DFT results

According to HSE, In2O6W (P4_2/mnm, #136) has a calculated band gap of 2.94 eV.
According to rigid-ion Morse (force field), Ge2O6Ti (C2, #5) has a volume of 17.6 Å³ per atom.
At the GGA-PBEsol level, a (010)-oriented surface of Pt2Mo-type Ni2V (Immm, #71) (8.8-Å-thick slab) shows a density of states within about 0.2 eV of the Fermi level of 1.263 states/eV per atom.
As measured, ZnS (phase not stated) has an ionisation energy of 7.5 eV. At the DFT-LDA level, a (10-10)-oriented surface of 6H-zinc sulfide (4.4-Å-thick slab) shows an ionization energy of 4.85 eV.
At the r²SCAN level, neutral antisite Pb on the Si sublattice (PbSi) (next to 3 Ge and 1 Pb) in ordered Sn0.5Si1.5Ge3Pb (P31m, #157) (periodic cell with 36 atoms) shows a mean outward shift of the defect site's first shell of neighbours of 0.217 Å and a largest shift of a host atom of 0.251 Å.
According to AM05, a (100)-oriented surface of MoSi2-type PdTi2 (6.2-Å-thick slab) has a density of states within about 0.2 eV of the Fermi level of 1.161 states/eV per atom.
According to GGA-PBEsol, Br4CsI2NaPd (I-4m2, #119) has a formation energy of -1.00 eV per atom.
According to PBE+D3, an ultrathin sheet of ordered GaSe0.5S0.5 (P6_3mc, #186) (layer number N = 1) (remark: doubtful) has an ionization energy of 5.62 eV.